Calculations on MoNb₂Ru₃ (space group P4/mmm) with PBEsol (remark: without LO-TO splitting) yield a highest optical phonon frequency at Γ of 208 cm-1.

With PBEsol, we obtain for TaTiMo₂ (space group C2/m) (in the unit cell of TaWMo₂) an electron-phonon coupling parameter of 0.734 and an electronic MFP λe (T = 300 K) of 4.263 nm.

Calculations on Al₄P₂AsSb (space group R3m) ((0001)-plane biaxial strain: +3%) with GFN1-xTB (tight binding) yield an average volume per atom of 23 Å³/atom.

With LDA, we obtain for Sn3MgO4 (space group Amm2) a CBM effective mass of 0.32 m_e.